Ca$_3$Y$_5$Al$_4$ (No. 123) by r2SCAN meta-GGA -> net magnetization 0.00 Bohr magnetons per atom
ThOF (No. 216) by r2SCAN+rVV10 (remark: the magnetic order is undecided) -> net magnetization 0.22 Bohr magnetons per atom